Computed values

* bare (0001) surface of α-Al₂O₃, N atom (in C4H12NSi; bonded to 2 C and Si, and to Al of the surface) of reacted SiH3(NEt2) (split into C4H12NSi (on Al and O) and H (on Al)), coverage 0.73 per nm²: r²SCAN on r²SCAN+rVV10 geometries (remark: other products may be lower) Bader atomic charge q(N) in the electronic ground state -1.59 e, Bader charge of N with the core hole (hole charge included) -1.37 e, increase in the adsorbate's Bader electron population with the core hole (an overestimate of the charge transfer) 0.17
* HfO₂:Lu,Ta (12.5 and 12.5 cat%, respectively) in the monoclinic P21/c phase, stress-free, one quasi-random Hf24Lu4Ta4O64 cell: DFT-PBEsol (remark: not checked against measurements) energy relative to the polar orthorhombic Pca2_1 phase -49.0 meV per formula unit
* GaN, interstitial boron atom: DD-RSH-CAM (remark: this charge state isn't settled) shortest B–N bond length, q = +3 1.49 angstrom, shortest B–N bond length, q = +1 1.28 angstrom, shortest B–N bond length, q = 0 1.32 angstrom, shortest B–N bond length, q = -1 1.39 angstrom
* a-SiO₂ (4.1 Si-CH₃/nm²), Br atom (bonded to Hf; one of 4 alike) of intact adsorbed HfBr4, coverage 0.69 per nm²: r²SCAN ΔSCF on r²SCAN+rVV10 geometries (remark: not checked against measurements; one small patch, and a learned potential made the glass) Br 3d5/2 XPS chemical shift referenced to the Br atom bonded to Hf in the free HfBr₄ molecule -2.75 eV, initial-state component of the Br 3d5/2 binding energy shift with respect to Br bound to Hf in gaseous HfBr₄ -1.97 eV, electronic relaxation part of the bromine 3d5/2 XPS shift, referenced to Br attached to Hf in HfBr₄ vapour -0.78 eV
* amorphous InGaZnO4 (cooled at 270 K/ps), O atom (bonded to 1 In and 2 Zn; to 1 In, 1 Ga and 2 Zn without the defect; 3.06 Å from the defect) at an O vacancy (charge +2; the missing O was bonded to 1 In, 1 Ga and 1 Zn; nearest metals In at 2.6 Å, Zn at 2.7 Å, Zn at 2.8 Å, Ga at 2.9 Å and In at 3.1 Å): HSE06 on r²SCAN geometries (remark: such values missed their lab check; a learned potential made the glass; includes a lasting rearrangement of the glass) NQCC C_Q for ¹⁷O 4.36 MHz
* W(110) (clean surface), pentakis(dimethylamido)tantalum adsorbed on a full inhibitor layer of butanethiol (bound by BuSH → C4H9* + S* + ½ H2; 2.7 per nm²), less one molecule per cell,, 1.48 nm² cell: transition-state theory on rev-vdW-DF2//r²SCAN+rVV10 (remark: not checked against measurements; the inhibitors move aside, over an unknown barrier; with estimated vibrations) activation energy of non-dissociative desorption at 250 °C (Arrhenius) 0.97 eV, log10 k_des (k_des in s⁻¹) for desorption of the intact molecule at 150 °C 8.0, log10 k_des (k_des in s⁻¹) for desorption of the intact molecule at 250 °C 10.3, log10 k_des (k_des in s⁻¹) for desorption of the intact molecule at 350 °C 11.7
* a free-standing (001) film of 6 cation layers cut from tetragonal (P42/nmc) HfO2, indexed on a 3.6 × 3.6 × 5.2 Å cell, with 1 × (O replaced by NH) on each face per 25 Å² cell: LDA on r²SCAN+rVV10 geometries (remark: not checked against measurements) E(parent bulk) − E(monoclinic P21/c bulk) 114.6 meV per cation
* O₂ molecule at an interstitial site in amorphous InGaZnO with an In:Ga:Zn ratio of 2:1:1, charge -1, as a superoxide ion, with O bonded to In at 2.22 Å, and O bonded to In at 2.18 Å, Ga at 2.28 Å: DFT (r2SCAN) (remark: a learned potential made the glass) internuclear separation of the bonded O–O pair 1.321 angstrom, largest harmonic vibrational wavenumber with only the defect atoms free to move 1170 1/cm, mean Bader charge on those oxygen atoms -0.38 e
* tetragonal LiGe (I4₁/amd, tetragonal), r2SCAN structure: LAK G/A (ballistic) across (001) 0.367 ×10¹⁵ S/m², G/A (ballistic) across (100) 0.421 ×10¹⁵ S/m², G/A (ballistic) across (110) 0.437 ×10¹⁵ S/m², G/A (ballistic) across (101) 0.420 ×10¹⁵ S/m², G/A (ballistic) across (111) 0.436 ×10¹⁵ S/m²
* interstitial H in amorphous In-Zn oxide (In:Zn = 1:5), 150-atom sample no. 2, Fermi level at the conduction band minimum, against ½H2: hybrid DFT (HSE06) (remark: a learned potential made the glass; not checked against measurements) site-minimum formation energy, charge +1 -1.29 eV, E_form at the most stable site (q = -1, hydride only for q = -1) 1.18 eV, formation energy of a hydroxyl with two nearby trapped electrons at the most stable site in charge state -1 1.12 eV
* TiCp2 adsorbed on Al-terminated Al3Ti(110): optB88-vdW//rev-vdW-DF2 (remark: the same calculation in rev-vdW-DF2 missed its lab check; a bond is so stretched that an adsorbate may be little more than its pieces; some starts fell apart, so it may be short-lived) formation energy, ΔE_form, using solid Ti, CH₄ gas and H₂ gas as references 9.51 eV
* second intermediate in the aqueous oxidation of the Si-H bond of Si(OH)F2-H by peracetic acid, 3 further explicit waters, etchant at 1 mol/L, multistep oxidation; at this point: adduct: ωB97M-V/SMD//B3LYP-D4 Si-H Wiberg bond order (bond to the leaving group) 0.83, intrinsic atomic orbital (IAO) charge on the Si center 1.74 e, IAO charge on the leaving H -0.24 e
* cyclo[CH₂CH₂CH₂CH₂CH]* on Al/Co-terminated CoAl(110): rev-vdW-DF2 (remark: this method missed its lab check) E_f (vs. CH₄(g), H₂(g)) 3.55 eV
* gas-phase dissociative electron attachment e⁻ + Zr(NH2)(NMe2) → Zr(NMe2) + NH2⁻: PBE0-D3(BJ)//ωB97X-D3(BJ) (remark: not checked against measurements; a ground state's spin is unsure) minimum energy thermochemically required for the reaction at 0 K 3.79 eV
* Cu + Pd system (two neutral atoms in free space), lowest electronic state found, head-on collision, by centre-of-mass energy: scalar-relativistic r²SCAN (remark: not checked against measurements) r_min at 1 eV 1.768 angstrom, r_min at 3 eV 1.680 angstrom, r_min at 10 eV 1.514 angstrom, r_min at 30 eV 1.312 angstrom, r_min at 100 eV 1.061 angstrom, r_min at 300 eV 0.830 angstrom
* the aqueous conversion of [NbF5(H2O)2] (pentagonal bipyramidal, singlet) to [NbF5(H2O)] (octahedral, singlet), balanced by liquid water: r²SCAN-D4/SMD//B3LYP-D4 with no outer waters (remark: not checked against measurements) change in standard Gibbs free energy at 25 °C -3.9 kJ/mol